Calculations on MoCr2N3 (P-62c) with BLYP (remark: doubtful: it includes the strain energy of another functional's geometry) yield a total energy with respect to the P-62m configuration with 50% unlike-atom pairs of -17.22 meV per atom. With PBEsol, we obtain for Pd6Ge2Si (P-62c) (remark: doubtful: it includes the strain energy of another functional's geometry) a total energy with respect to the P-62m configuration with 50% unlike-atom pairs of 35.02 meV per atom.